DFT results

r²SCAN+rVV10 run on C32H30Cl4N4O4 (P-1) finished: nearest neighbours (H–O) = 1.06 Å, nearest neighbours (C–H) = 1.08 Å, nearest neighbours (C–O) = 1.22 Å, nearest neighbours (C–N) = 1.34 Å, nearest neighbours (C–C) = 1.39 Å, nearest neighbours (C–Cl) = 1.73 Å
r2SCAN run on SrAl2Sn2 (I4/mmm) finished: volume = 26.4 Å³ per atom
GW (G0W0@HSE06) run on HfNbO4 (No. 14) finished: calculated least direct gap = 2.06 eV, calculated band gap with spin-orbit coupling = 1.84 eV, quasiparticle weight at valence top = 0.79, quasiparticle weight at conduction bottom = 0.80
HSE06 run on Ba4PuN5 (No. 79) finished: calculated least direct gap = 1.75 eV
r2SCAN run on ordered Sr2.5Ca2.5Mg (No. 12) finished: states at the Fermi level per eV per atom of its element (Sr 4d) = 1.14, states at the Fermi level per eV per atom of its element (Ca 3d) = 0.81
HSE06 run on SnBS3 (No. 14) finished: calculated band gap = 2.40 eV
r2SCAN run on FrBa2Zn2F9 (No. 160) finished: nearest neighbours (Zn–F) = 1.96 Å, nearest neighbours (Ba–F) = 2.74 Å, nearest neighbours (Fr–F) = 2.97 Å
r2SCAN run on V2Fe4GeSi (P4/mmm) finished: elastic constant (C11) = 357 GPa, elastic constant (C12) = 78.8 GPa, elastic constant (C13) = 143 GPa, elastic constant (C33) = 299 GPa, elastic constant (C44) = 143 GPa, elastic constant (C66) = 101 GPa